Simulation summary

Calculations on a free-standing (001) film of 6 cation layers cut from polar orthorhombic (Pca21) HfO2 (polar axis c, with 1 × (O²⁻ added on the positive face and O²⁻ taken off on the negative face) per 26 Å² cell, faces named by its polarization as cut) with r2SCAN+rVV10 (remark: not checked against measurements; the film left that phase as it relaxed, and what it became depends on the search) yield a mean cation Bader charge in cation layer 1 (counted from the polarization's positive face) of 2.59 e, a mean cation Bader charge in cation layer 2 (counted from the polarization's positive face) of 2.65 e, a mean cation Bader charge in cation layer 3 (counted from the polarization's positive face) of 2.65 e, a mean cation Bader charge in cation layer 4 (counted from the polarization's positive face) of 2.65 e, a mean cation Bader charge in cation layer 5 (counted from the polarization's positive face) of 2.65 e and a mean cation Bader charge in cation layer 6 (counted from the polarization's positive face) of 2.59 e.
With r2SCAN+rVV10, we obtain for a free-standing (010) slab of polar orthorhombic (Pca21) ZrO2 with 2 cation layers (P ∥ c, 2 × (O → 2 F) per face, 27 Å² cell) (remark: not checked against measurements; the film left that phase as it relaxed, and what it became depends on the search) a mean cation Bader charge in cation layer 1 (counted from the surface, mean of both faces) of 2.79 e.